Computed values

When YbFe₄Cm₃O₁₂ (Pm, #6) is calculated with r2SCAN+U, the mean net atomic charge of Yb from Bader analysis is 2.16 e, the mean net atomic charge of Fe from Bader analysis is 1.88 e, the average Bader charge of Cm is 2.12 e and the mean net atomic charge of O from Bader analysis is -1.34 e.